Calculated properties

amorphous InGaZnO4, O atom (neighbours Ga at 1.91 Å (which has 3 O), Zn at 2.02 Å (4 O), Zn at 2.07 Å (4 O), Zn at 2.08 Å (4 O); 2.74 Å from the defect) at an O vacancy (charge 0; the missing O was bonded to 2 Ga and 1 Zn; nearest metals Ga at 1.4 Å, Ga at 1.5 Å, Zn at 2.8 Å, In at 2.9 Å and In at 3.4 Å) by r²SCAN with a full core hole (remark: such values missed their lab check; a learned potential made the glass; includes a lasting rearrangement of the glass) → shift of the onset of the O K-edge absorption (relative to the same atom without the defect) -0.20 eV, shift of the centroid of the O K-edge absorption (relative to the same atom without the defect) -0.07 eV